{"compound": "α-cristobalite SiO2(101) with 4.9 single silanols per nm²", "system": "band of the Si-O stretch of OH bonded to Si (mixed with the motion of the slab's own bonds; bend of OH bonded to Si; one mode per cell) at the reacting site before the step O-HfCl3* + H2S → O-HfCl2(SH)* + HCl (earlier: HfCl4 binds at O-H and loses Cl as HCl), 1.6 nm² cell", "method": "PBEsol", "bond length averaged over the stretching bonds [Å]": 1.628}
{"compound": "bare (110) face of NiAl", "system": "O atom (bonded to C, and to Al of the surface; one of 2 alike) of intact adsorbed W(CO)6, at a coverage of 1.08/nm²", "method": "PBEsol ΔSCF on r2SCAN+rVV10 geometries", "remark": "its lab check passed, but had no case like this; at best metastable, as a reacted form is lower", "BE(O 1s) relative to the Fermi edge with single-line experimental calibration [eV]": 531.74}
{"compound": "*BH2Cl → *BHCl + *H over Cu(111)", "method": "rev-vdW-DF2", "length of the breaking B-H bond in the transition state [Å]": 1.89, "ν‡ (magnitude of the imaginary frequency, fixed slab) [cm^-1]": 629, "transition-state net Bader charge of the adsorbate [e]": -0.39, "ZPE correction to the forward barrier [eV]": -0.11}
{"compound": "SiO2/Si0.75Ge0.25(001) stack (unstrained substrate)", "system": "O atom (bonded to 2 Si at 1.60 Å with an angle of 144°; 6.0 Å into the amorphous SiO2 from the interface) in a stack", "method": "r2SCAN ΔSCF on HSE06 geometries", "remark": "atoms' shifts narrowly missed their lab check; one small model of the interface; the alloy is an ordered stand-in", "O 1s core-level shift with respect to the mean binding energy in the a-SiO2 interior [eV]": -0.06}
{"compound": "β-Si3N4(0001) slab capped with 6.0 OH/nm² and 6.0 NH/nm²", "system": "etch step (*N)2(*NH)Si(OH) + H2O(g) → (*N)2Si(OH)2···*NH2 (H2O adding across the Si-N back bond (to *NH)), lateral cell size: 1.50 nm²", "method": "r2SCAN+rVV10", "remark": "the surface is metastable, as it has a lower form", "dipole change Δμ per cell along the outward surface normal (TS minus starting surface) [e Å]": 0.00, "change in surface-normal dipole per cell with products adsorbed vs. the pre-reaction surface (outward positive) [e Å]": 0.14}
{"compound": "gas-phase dissociative ionization e⁻ + Pd(allyl)(NH2) → Pd(allyl)⁺ + NH2 + 2 e⁻", "method": "r2SCAN-D4//ωB97X-D3(BJ)", "remark": "not checked against measurements", "thermochemical threshold Eth(0 K) [eV]": 9.40}
{"compound": "zinc-blende gallium arsenide", "space_group": "F-43m", "system": "vanadium substitutional on Ga, total magnetic moment 2 μB for q = 0 and 3 μB for q = -1", "method": "HISS", "remark": "such barriers missed their lab check, and real ones can be far lower", "Eb (Marcus), electron capture, q = 0 [eV]": 0.21, "Marcus hole-capture barrier, q = -1 [eV]": 1.22}
{"compound": "amorphous Al2O3 with 7.2 OH/nm²", "system": "reaction O-H* + MoO2Cl2 → O-MoO2Cl* + HCl at a full inhibitor layer of pivalic acid (bound by tBuCOOH + OH* → C5H9O2* + H2O; 3.6 per nm²), less one molecule per cell,, in-plane cell area 1.11 nm², pressure of the gas 10 Pa", "method": "transition-state theory on rev-vdW-DF2//r2SCAN+rVV10", "remark": "not checked against measurements; from a constrained structure, not a true saddle; one patch of a glass that a learned potential made; the slab has a lower form; the true top may be higher; with estimated vibrations", "kB T² d ln k/dT for the reaction from the adsorbed state at 400 °C [eV]": 0.98, "log k (base 10, k in s⁻¹) for the surface reaction from the adsorbed state at 400 °C": 5.9, "log10 γ (γ = reaction probability per collision) at 400 °C": -5.7}
{"compound": "an O vacancy near the interface of amorphous Al2O3 on amorphous InGa3Zn2O8", "system": "2.6 Å into the amorphous InGa3Zn2O8 from interface 1", "method": "TASK", "remark": "one site in one model; one charge is only metastable; the glass itself may hold the carrier; includes a wider rearrangement of the stack; a lower structure may be missing; the same calculation in HSE06 missed its lab check", "(+2/+1) charge transition level above the VBM of amorphous InGa3Zn2O8 [eV]": 2.93}
{"compound": "amorphous In-Ga-Zn-O (In:Ga:Zn = 3:1:1)", "system": "Zn atom (neighbours O at 1.98, 1.98 and 2.00 Å; H at 1.82 Å; nearest metal In at 3.11 Å; 1.82 Å from the defect) at an O vacancy holding two H (charge +1; as two H on metals; the missing O was bonded to 1 In and 3 Zn; nearest metals Zn at 2.0 Å, Zn at 2.1 Å, In at 2.2 Å, Zn at 2.8 Å and Zn at 3.3 Å)", "method": "LAK on r2SCAN geometries", "remark": "a learned potential made the glass; the structure isn't a minimum in HSE06; the isotropic part lacks core polarization; this form is never the stable one in HSE06", "contact hyperfine coupling to the Zn-67 nucleus [MHz]": -18.0, "smallest-magnitude principal component of the zinc-67 hyperfine interaction [MHz]": -5.8, "⁶⁷Zn hyperfine tensor eigenvalue of second-largest magnitude [MHz]": -21.0, "⁶⁷Zn hyperfine coupling Azz (largest-magnitude principal value) [MHz]": -27.3}
{"compound": "Ru(cyclo[C(C(CH3)2)CHCHC(CH3)CHCH])(chd) adsorbed on Ru(0001)", "system": "chd: 1,3-cyclohexadiene", "method": "r2SCAN+rVV10//rev-vdW-DF2", "remark": "the same calculation in rev-vdW-DF2 missed its lab check; a bond is so stretched that an adsorbate may be little more than its pieces; some starts fell apart, so it may be short-lived", "ΔEf (vs. Ru(s), CH4(g), H2(g)) [eV]": 13.78}
{"compound": "tetragonal Ca5Au3", "space_group": "I4/mcm", "system": "geometry optimized at the r²SCAN level", "method": "r2SCAN + spin-orbit coupling", "ρλ along the a axis at constant λ [×10⁻¹⁶ Ω m²]": 30.9, "resistivity–mean free path product for transport along c, constant-λ approximation [×10⁻¹⁶ Ω m²]": 33.3, "ρλ (constant λ, from direction-averaged σ) [×10⁻¹⁶ Ω m²]": 31.7}
{"compound": "on Mo(111), the step SiHOC(CH3)(CHC(CH3)(O))(a) → acac(a) + SiH(a)", "system": "acac: acetylacetonate", "method": "rev-vdW-DF2", "remark": "not checked against measurements", "energy of reaction with all species adsorbed separately [eV]": -0.53}
{"compound": "an N vacancy near the interface of pseudomorphic Al0.25Ga0.75N on GaN(0001)", "system": "4.1 Å into the Al0.25Ga0.75N from interface 2, the N face, (000-1), of GaN against Al0.25Ga0.75N, at a site bonded to 1 Al + 3 Ga", "method": "HSE06", "remark": "one site in one model", "net spin magnetic moment in charge state 0 [Bohr magnetons]": 1, "smallest Ga-Ga interatomic distance across the vacant site (charge state 0) [Å]": 2.96, "maximum on-site spin moment from Hirshfeld partitioning, on Ga, charge state 0 [Bohr magnetons]": 0.21}
{"compound": "polar o-phase (Pca21) ZrO2 (001) film with 4 layers of metal ions and vacuum on both sides", "system": "polarization along c, 1 F⁻ adsorbed on the positive surface and 1 O replaced by F on the negative surface per 27 Å² cell", "method": "HSE06 on r2SCAN+rVV10 geometries", "remark": "not checked against measurements; the k-mesh can miss a band edge", "electron affinity from the bulk CBM at the positive polar surface [eV]": 1.99, "bulk-referenced electron affinity (negative polarization face) [eV]": 3.14}
{"compound": "gas-phase reaction AlH(CH3)2 + HCOOH → Al(HCOO)(CH3)2 + H2", "method": "r2SCAN-D4//ωB97X-D3(BJ)", "molar reaction enthalpy ΔrH at T = 298 K [kJ/mol]": -208.7}
{"compound": "monoclinic HfO2", "space_group": "P21/c", "system": "F on O's site next to interstitial H, on the O site with 3 Hf neighbours at a mean 2.08 Å, net spin 0 μB at charge +2 and 1 μB at charge +1", "method": "DD-r2SCAN", "remark": "one charge is never the lowest (negative U); the pair isn't bound at some charges; the host also self-traps holes; such values missed their lab check", "vertical photoluminescence energy for hole capture at charge +1 [eV]": 4.71}
{"compound": "gas-phase electron-impact dissociative ionization e + WFCl2 → WCl2⁺ + F + 2e", "method": "ωB97M-V//ωB97X-D3(BJ)", "remark": "not checked against measurements", "thermochemical threshold Eth(0 K) [eV]": 13.79}
{"compound": "amorphous Si4O5N2", "system": "one H2 molecule, at one cell's bottleneck, in a ring of 6 Si, 3 N and 3 O atoms, centred 2.02 Å from the nearest atom of the undisturbed glass, closest contact H to O 2.31 Å", "method": "PBE0-D3(BJ) on r2SCAN+rVV10 geometries", "remark": "not checked against measurements; a learned potential made the glass", "permeation energy barrier ΔE_perm (top of the easiest pathway through the glass, with the free gas as zero) [eV]": 0.39, "activation energy for diffusion, from the most stable site to the top of the easiest path through the glass [eV]": 0.56}
{"compound": "cubic indium phosphide", "space_group": "F-43m", "system": "Ir substitutional on In (IrIn), total magnetic moment 0 μB for q = +2 and 1 μB for q = +1", "method": "HISS", "remark": "such values missed their lab check", "full width at half maximum of the emission band at 0 K for electron capture at charge +2 [eV]": 0.16}
{"compound": "H atom transfer from adsorbed CH3CCH2 to the Si-terminated NiSi2(111) surface, leaving CH2CCH2*", "method": "optB88-vdW//rev-vdW-DF2", "remark": "the same calculation in rev-vdW-DF2 missed its lab check", "activation energy (Ea) relative to the adsorbed reactant state [eV]": 1.02}
{"compound": "Zn0.67Mg0.33O (wurtzite, [V_O] = 4.17% of O sites, uncompensated)", "system": "zero stress, single Zn32Mg16O46 SQS, monodomain state", "method": "r2SCAN+rVV10", "remark": "not checked against measurements", "C11 [GPa]": 200, "C12 [GPa]": 114, "C13 [GPa]": 99, "C33 [GPa]": 178, "C44 [GPa]": 45}
{"compound": "substitutional nitrogen impurity (N_O) in an amorphous oxide of In and Ga in the atomic ratio 3:1", "system": "O site originally coordinated by Ga (2.01 Å) and three In (2.07, 2.08 and 2.28 Å)", "method": "HSE06 (relaxed in HSE06)", "remark": "a learned potential made the glass; not checked against measurements, and a related check on crystals missed; one site in one model", "ΔE for filling V_O with ½N2 (q = 0 → -1, EF = E_CBM, negative if favorable) [eV]": 0.95, "ΔE for filling V_O with ½N2 (q = +2 → -1, EF = E_CBM, negative if favorable) [eV]": 1.46}
{"compound": "wurtzite InN", "space_group": "P63mc", "system": "Mg on In's site, charge -1, no free-carrier scattering, 1e20 defects/cm³", "method": "HSE06 (partly with r2SCAN force constants) + T-matrix and Boltzmann transport", "remark": "the same calculation in r2SCAN missed its lab check on dopants that give free carriers", "⟨τph-def⁻¹⟩ at 0.5 THz (mass difference only) [ns⁻¹]": 0.011, "⟨τph-def⁻¹⟩ at 1 THz (mass difference only) [ns⁻¹]": 0.16, "⟨τph-def⁻¹⟩ at 1.5 THz (mass difference only) [ns⁻¹]": 0.76, "⟨τph-def⁻¹⟩ at 2 THz (mass difference only) [ns⁻¹]": 2.2, "⟨τph-def⁻¹⟩ at 3 THz (mass difference only) [ns⁻¹]": 17, "⟨τph-def⁻¹⟩ at 4 THz (mass difference only) [ns⁻¹]": 44}
{"compound": "gas-phase ion-pair formation e⁻ + AsH(NMe2) → As(NMe2)⁺ + H⁻ + e⁻", "method": "r2SCAN-D4//ωB97X-D3(BJ)", "remark": "not checked against measurements", "thermochemical threshold Eth(0 K) [eV]": 9.09}
{"compound": "the gas-phase dissociative ionization e⁻ + Ru(CO)(PH3) → Ru(PH3)⁺ + CO + 2 e⁻", "method": "r2SCAN-D4//ωB97X-D3(BJ)", "remark": "not checked against measurements; a ground state's spin is unsure", "thermochemical threshold Eth(0 K) [eV]": 8.85}
{"compound": "a-InGaZnO4", "system": "O atom (bonded to 3 Ga; 3.82 Å from the defect) at an O vacancy holding two H (charge +2; as one H on metal and a hydroxyl; the missing O was bonded to 2 In and 1 Zn; nearest metals In at 2.0 Å, In at 2.3 Å, Zn at 2.7 Å, Ga at 3.4 Å and Ga at 3.6 Å)", "method": "r2SCAN", "remark": "not checked against measurements; a learned potential made the glass; the structure isn't a minimum in HSE06; without the cell's charged background, about 0.2 eV higher per unit of positive charge; with the core hole its sign may differ", "O 1s binding energy shift in the initial-state approximation, relative to the O mean in the pristine film [eV]": 0.27, "change in the atom's initial-state O 1s binding energy on introducing the defect [eV]": 0.22}
{"compound": "Nb(110) with 7.3 F/nm² on the terrace", "system": "etch step *NbF4 + *F → NbF5(g) (the Nb is an adatom, and takes F from the terrace), in-plane supercell area: 1.23 nm2", "method": "r2SCAN+rVV10", "ΔE_ZPE for the activation barrier [eV]": -0.03, "ZPE correction to the reaction energy toward the non-interacting products [eV]": -0.01}
{"compound": "perovskite superlattice with SrTiO3 and BaTiO3 layered parallel to the (110) plane", "system": "1 and 1 cation planes in turn, stress-free, space group Pm, pseudocubic axes a ≤ b", "method": "PBEsol on r2SCAN+rVV10 geometries", "remark": "not checked against measurements", "average BEC of Ti along a [e]": 6.54, "average Z*bb(Ti) [e]": 6.54, "average Born effective charge of Ti along the c axis [e]": 6.96, "average BEC of O along a [e]": -3.07, "average Z*bb(O) [e]": -3.07, "average Born effective charge of O along the c axis [e]": -3.21}
{"compound": "amorphous In-Ga oxide (In:Ga = 1:5)", "system": "O atom (neighbours Ga at 1.85 Å (which has 4 O), Ga at 2.16 Å (5 O), In at 2.18 Å (4 O), Ga at 2.33 Å (6 O); 2.43 Å from the defect) at an O vacancy holding one H (charge 0; as H on metal; the missing O was bonded to 3 Ga; nearest metals Ga at 1.8 Å, Ga at 2.1 Å, Ga at 2.3 Å, Ga at 3.2 Å and Ga at 3.3 Å)", "method": "HSE06 on r2SCAN geometries", "remark": "not checked against measurements; a learned potential made the glass; it may ionize in a larger cell; this form is never the stable one in HSE06", "isotropic component of the ¹⁷O hyperfine tensor [MHz]": -71.0, "principal value of A(¹⁷O) with the smallest magnitude [MHz]": -57.0, "¹⁷O hyperfine principal value (intermediate in magnitude) [MHz]": -57.0, "largest-magnitude principal value of the ¹⁷O hyperfine tensor [MHz]": -100}
{"compound": "a-InZnO (In:Zn = 5:1)", "system": "O atom (bonded to 4 In; 3.35 Å from the defect) at an O vacancy (charge 0; the missing O was bonded to 3 In and 1 Zn; nearest metals In at 1.8 Å, Zn at 2.4 Å, In at 2.6 Å, In at 2.7 Å and In at 3.0 Å)", "method": "HSE06 on r2SCAN geometries", "remark": "such values missed their lab check; a learned potential made the glass; it may ionize in a larger cell", "¹⁷O NMR quadrupolar coupling parameter C_Q [MHz]": -3.60}
{"compound": "gaseous Hf(tBu)(OMe)3", "system": "name: (tert-butyl)trimethoxohafnium", "method": "binary-encounter-Bethe (BEB) theory on Hartree-Fock orbitals with an ωB97M-V threshold", "remark": "not checked against measurements; Hartree-Fock's electronic state may differ from DFT's", "maximum total ionisation cross section by electron impact [Å²]": 27.7, "electron energy at the ionization cross section maximum [eV]": 80}